DFT results

## orthorhombic C5H4O2 (Pna2_1)
r2SCAN+rVV10 results
effective mass of electrons: 2.50 m₀

## cubic ordered GaSb0.25As0.75 (P-43m)
r2SCAN+rVV10 results
effective mass of electrons: 0.05 m₀

## monoclinic Cs4CmO4 (C2/m)
r2SCAN+rVV10 results
effective mass of electrons: 11.00 m₀

## rhombohedral Tl3KCs4Br8 (R-3m)
r2SCAN+rVV10 results
effective mass of electrons: 0.54 m₀

## cubic SnNa6I8 (Fm-3m)
r2SCAN+rVV10 results
effective mass of electrons: 0.53 m₀

## monoclinic FrAmP2O8 (C2/m)
r²SCAN results
effective mass of electrons: 3.80 m₀

## cubic Al8ScLa7O24 (Pm-3m)
r²SCAN results
effective mass of electrons: 1.90 m₀

## monoclinic Tc2La5O12 (C2/m)
r²SCAN results
effective mass of electrons: 15.00 m₀

## rhombohedral CrAlBi2O6 (R3)
r2SCAN+U results
effective mass of electrons: 0.47 m₀

## monoclinic PtAuS2O8 (C2/m)
r²SCAN results
effective mass of electrons: 3.30 m₀

## triclinic Sn2ScRbF8 (P-1)
r²SCAN results
effective mass of electrons: 0.80 m₀

## monoclinic SnBa5S6 (C2/m)
r2SCAN+rVV10 results
effective mass of electrons: 0.47 m₀

## monoclinic DyTb2Cs3S6 (C2/m)
r2SCAN+rVV10 results
effective mass of electrons: 0.47 m₀

## Na7O2Br3 (I4/mmm)
r²SCAN results
effective mass of electrons: 0.35 m₀

## tetragonal Cs3SbBr6 (P4_2/m)
r2SCAN+rVV10 results
effective mass of electrons: 0.79 m₀

## monoclinic NbSr2Na3Se6 (C2/m)
r2SCAN+rVV10 results
effective mass of electrons: 1.20 m₀